Simulation summary

Crystal & Space group & Functional & Magnetic moment [μB/atom] \\
\hline
Al5Co2 & P63/mmc & r2SCAN+D4 & 0.00 \\
Al4W & Cm & r2SCANh & 0.03 \\